[r2SCAN with HSE06 band edges] ErSi–Si (111) interface, with Be segregation (remark: this method failed its lab check; 4f levels left out): n-type Schottky barrier height = 0.53 eV, p-type Schottky barrier height = 0.59 eV